Simulation summary

| Compound | Space group | System | Method | Remark | Result |
|---|---|---|---|---|---|
| (100) YNbSn surface | P4/nmm | 4.2 Å thin film | HISS | doubtful: it includes the strain energy of another functional's geometry | surface energy γ 1.63 J/m² |
| Au5Ag | P4/mmm | neutral C interstitial, 24 atoms per supercell | r2SCAN meta-GGA | - | maximum host-atom displacement 0.148 Å |
| AgS2 | P2/c | neutral O interstitial, 24 atoms per supercell | GGA-PBEsol | - | computed largest energy gap near the Fermi level 0.467 eV; computed energy gap between occupied and unoccupied states 0.000 eV |
| ordered In0.5Ga0.125Al0.375N | Pm | neutral In vacancy (site 4 of 4), 32-atom supercell, referenced to the pure elements | r2SCAN+rVV10 | doubtful: it includes the strain energy of another functional's geometry | energy of formation 6.34 eV |
| Pd9Al2Bi | P4/mmm | neutral Pd vacancy (site 1 of 4), 48 atoms per supercell | r2SCAN+D3(BJ)-ATM+SOC | - | near-Fermi-level density of states (DOS, window half-width ≈ 0.4 eV) 0.558 states/eV per atom |
| Pb6SSe3Te2 | C2/m | Cl at the Se position (site 2 of 2), with 16.7% chlorine | r2SCAN+SOC | - | computed energy gap between occupied and unoccupied states 0.000 eV |
| (11-20) ordered Mg0.5Cd0.25Zn0.25Te surface | R3m | 6.7 Å thin film | r2SCAN meta-GGA | - | surface energy γ 0.34 J/m² |
| Zr3Pt2PdZn3 | P31m | Al at the Zn position, 1 in every 9 substituted | SevenNet-l3i5 (machine-learned potential) | doubtful: it relaxed to a cell whose proportions differ from the given one's by over 8% | ΔE_sub -0.58 eV |
| Hf2N | Pnnm | neutral H interstitial, N-rich environment, 24 atoms per supercell | GGA-PBEsol | - | energy of formation -0.69 eV |
| (110) TiPdCuIn surface | F-43m | 4.4 Å thin film | r2SCAN meta-GGA | - | near-Fermi-level density of states (DOS, window half-width ≈ 0.2 eV) 0.852 states/eV per atom |
| (100) NiCu surface | Pnma | 10.5 Å thin film | HSE06 hybrid DFT | doubtful: it includes the strain energy of another functional's geometry | surface energy γ 1.16 J/m² |
| DyAl3B4O12 | R32 | neutral O vacancy (site 1 of 3), 40 atoms per supercell | GGA-PBEsol | - | average displacement of first-nearest-neighbor atoms away from the defect site -0.107 Å; maximum host-atom displacement 0.107 Å |
| Sc2TiGa9 | P4/mmm | neutral interstitial Sc, 24 atoms per supercell | HISS | - | near-Fermi-level density of states (DOS, window half-width ≈ 0.4 eV) 0.308 states/eV per atom |
| BaV2CoO8 | P-3 | (11-20) surface, 7.7 Å film | HSE06 hybrid DFT | - | net magnetization 0.19 μB per atom |
| Zr7CN6 | C2/m | - | SOGGA | - | near-Fermi-level density of states (DOS, window half-width ≈ 0.4 eV) 0.317 states/eV per atom |
| GaAl5Sb6 | Pmm2 | Zn substituting for Al (site 2 of 3), 1 in 10 | GGA-PBEsol | - | reflectance (589 nm) 41.38 %; real part of the complex refractive index at 589 nm 4.448; extinction coefficient at 589 nm 0.818; real part of the complex refractive index at 193 nm 0.758; extinction coefficient at 193 nm 2.128 |